1. Al(EtCp)Cl adsorbed on Al-terminated RuAl(100): rev-vdW-DF2 shortest bond from adsorbate Al to surface Ru 2.39 Å, shortest bond from adsorbate Al to surface Al 2.78 Å, shortest bond from adsorbate Cl to surface Al 2.46 Å, longest C-C bond length within the adsorbate 1.53 Å, Al-C bond length within the adsorbate 2.18 Å, Al-Cl bond length within the adsorbate 2.34 Å
2. adsorbed Al(CH3)3Cl on Ru(0001): rev-vdW-DF2 (remark: a bond is so stretched that an adsorbate may be little more than its pieces; some starts fell apart, so it may be short-lived) shortest bond from adsorbate Al to surface Ru 2.52 Å, shortest bond from adsorbate C to surface Ru 2.20 Å, shortest bond from adsorbate H to surface Ru 1.87 Å, shortest bond from adsorbate Cl to surface Ru 2.50 Å, C-H bond length within the adsorbate 1.18 Å, Al-C bond length within the adsorbate 1.96 Å